DFT results

1. gaseous Mg(NH2)(NEtMe), name: amido(ethylmethylamido)magnesium: ωB97X-D3(BJ) minimum center–ligand bond length r(Mg–N) 1.891 Å, longest centre–ligand distance r_max(Mg–N) 1.902 Å, θ_N-Mg-N 177 °